HSE06 gives a mercury-on-gallium substitution in 3C-GaP (charge 0, spin 1/2, about Cs symmetry, nucleus: P with 4 Ga at 2.36 Å, 7.84 Å from the atom with the most spin, mean of 2 alike) (remark: probably depends on the cell's size; sensitive to the k-mesh; the isotropic part lacks core polarization) a smallest-magnitude principal value of the ³¹P hyperfine tensor of -1.46 MHz, a median-magnitude eigenvalue of A(³¹P) of -1.93 MHz and a ³¹P HFC A_zz (principal value of largest magnitude) of 26.9 MHz.

HSE06 predicts that phosphorus on the indium site complexed with a silicon-on-indium substitution in zinc-blende InP (charge +2, spin 1/2, about Cs symmetry, nucleus: P with 1 Si at 2.28 Å and 2 In at 2.62 Å, with the most spin) (remark: the isotropic part lacks core polarization) has a smallest-magnitude principal value of the ³¹P hyperfine tensor of 629 MHz, a median-magnitude eigenvalue of A(³¹P) of 641 MHz and a ³¹P HFC A_zz (principal value of largest magnitude) of 994 MHz.